Calculated properties

According to r²SCAN on HSE06 geometries, Pd on Ti's site in rutile TiO2 (P42/mnm) (charge +1, spin 1/2, about C1 symmetry, nucleus: Ti with 6 O at 1.80 to 2.16 Å, 2.16 Å from the atom with the most spin) (remark: not checked against measurements; a lower, rearranged state exists; the sign means little, as η is near 1) has a nuclear quadrupole coupling constant CQ of ⁴⁷Ti of -23.0 MHz.